Computed values

YHf3N5 (Cmcm) by r2SCAN → G-modulus 133 GPa, Young's modulus E 334 GPa
Li3NiIr5Zn (Amm2) by r2SCAN → G-modulus 74 GPa, Young's modulus E 197 GPa
Hf₃N₄Sc (P4/nmm, tetragonal) by LDA → G-modulus 182 GPa, Young's modulus E 451 GPa
Ga₂Na₂P₄Si (P4̄2₁m, tetragonal) by r2SCAN → G-modulus 43 GPa, Young's modulus E 105 GPa
B₂O₆SiV (R3̄, rhombohedral) by r2SCAN+U → G-modulus 123 GPa, Young's modulus E 304 GPa
B₆MoNbTa (P6̄m2, hexagonal) by r2SCAN → G-modulus 190 GPa, Young's modulus E 472 GPa
Co₃FeSi₄Y₂ (C222, orthorhombic) by r2SCAN → G-modulus 111 GPa, Young's modulus E 269 GPa
Mg₄N₁₁Zr₇ (C2/m, monoclinic) by r2SCAN+rVV10 → G-modulus 160 GPa, Young's modulus E 388 GPa
ScPt6In (Fm-3m) by r2SCAN → G-modulus 82 GPa, Young's modulus E 218 GPa
AsMn₄Te₂ (I4/mmm, tetragonal) by r2SCAN → G-modulus 13 GPa, Young's modulus E 31 GPa
Br₄LiRb₃ (Pmmn, orthorhombic) by r2SCAN+rVV10 → G-modulus 7 GPa, Young's modulus E 19 GPa
AsSSbSe₂ (P2₁/c, monoclinic) by r2SCAN+rVV10 → G-modulus 13 GPa, Young's modulus E 33 GPa
La3Al (Pm-3m) by r2SCAN+rVV10 → G-modulus 20 GPa, Young's modulus E 52 GPa
CsSnBi (P63mc) by r2SCAN → G-modulus 12 GPa, Young's modulus E 29 GPa
NbNiO₆Sb (P4₂nm, tetragonal) by r2SCAN+U → G-modulus 91 GPa, Young's modulus E 236 GPa
K2Te2 (Pbam) by r2SCAN+rVV10 → G-modulus 11 GPa, Young's modulus E 27 GPa